First-principles data

Cl/Ge(111), reaction H(g) + Cl* → HCl(g) (abstraction by a radical) at a surface Ge atom, 1.25 nm² cell by rev-vdW-DF2//r2SCAN+rVV10 (remark: not checked against measurements) -> energy of adsorption before reaction, with negative values for bound states -0.04 eV, overall reaction energy, from separated reactants to separated products -1.13 eV, reaction energy from separated reactants to adsorbed products, before desorption -1.27 eV, E_des of the gaseous product 0.14 eV
5-coordinate surface site on α-AlF₃(011̄2), ligand transfer F* + Hhfac → hfac* + HF, which hands hfac to a top Al atom (originally bonded to 5 F), 1.92 nm² cell by rev-vdW-DF2//r2SCAN+rVV10 (remark: not checked against measurements) -> energy of adsorption before the reaction step (negative if bound) -1.52 eV, net reaction energy including product desorption, relative to the separated reactants -0.86 eV
amorphous SiO2 with 4.1 OH per nm², reaction O-H* + Hf(NEtMe)4 → O-Hf(NEtMe)3* + HNEtMe (first ligand exchange), 1.45 nm² cell by RPBE//r2SCAN+rVV10 (remark: not checked against measurements; one patch of a glass that a learned potential made) -> energy of adsorption before reaction, with negative values for bound states 0.49 eV, overall reaction energy, from separated reactants to separated products -1.16 eV, reaction energy from separated reactants to adsorbed products, before desorption -0.08 eV, E_des of the gaseous product -1.08 eV
β-Si3N4(0001) with 6.0 NH2 and 6.0 NH per nm², reaction N-W(NtBu)2(NMe2)* + NH3 → N-W(NtBu)2(NH2)* + HNMe2 (co-reactant's ligand exchange; following N-H* + W(NtBu)2(NMe2)2 → N-W(NtBu)2(NMe2)* + HNMe2; the grafted W is bonded to one NH of the surface), 1.50 nm² cell by ωB97M-V//r2SCAN+rVV10 (remark: not checked against measurements) -> energy of adsorption before reaction, with negative values for bound states -0.27 eV, overall reaction energy, from separated reactants to separated products 0.34 eV, reaction energy from separated reactants to separated products, best site found 0.24 eV, reaction energy from separated reactants to adsorbed products, before desorption -0.11 eV, E_des of the gaseous product 0.45 eV
H-covered Si(110) with one adatom bound to each topmost Si, etch step (*Si)(*SiH)2SiF + HF(g) → (*Si)(*SiH)SiF2 + *SiH2 (HF breaking the Si-Si chain bond), 1.25 nm² cell by r2SCAN+rVV10 (remark: not checked against measurements) -> energy change on adsorption of the intact reactant (negative if bound) -0.30 eV, reaction energy from separated reactants to product -0.42 eV
bare bixbyite In2O3(111), reaction MoO2Cl2 → MoO2Cl* + Cl* (dissociative adsorption), 1.78 nm² cell by HSE06-D3(BJ)//r2SCAN+rVV10 (remark: not checked against measurements) -> energy of adsorption before reaction, with negative values for bound states -2.06 eV, reaction energy relative to the separated reactants -2.92 eV, reaction energy at the most stable site found, from separated reactants to product -3.37 eV
otherwise H-passivated 4H-SiC(0001̄) surface with bilayer-high steps, reaction SiH2Cl2(g) → SiHCl2* + H* (dissociative adsorption; SiHCl2 goes to the Si atom and H to the C atom) at an atom of a step's edge and the lower terrace's nearest (bare Si and bare C), 2.62 nm² cell by rev-vdW-DF2//r2SCAN+rVV10 (remark: not checked against measurements) -> energy of adsorption before reaction, with negative values for bound states -0.38 eV, reaction energy relative to the separated reactants -3.52 eV
uncovered amorphous InGaZnO₄ surface, etch step CHF3(g) → CHF2 (on 1 O) + F (on 1 Ga) (CHF3 breaking its C-F bond), 1.16 nm² cell by r2SCAN+rVV10 (remark: not checked against measurements; one patch of a glass that a learned potential made) -> energy of adsorption before the reaction step (negative if bound) -0.75 eV, reaction energy from the separated reactants to the product -1.98 eV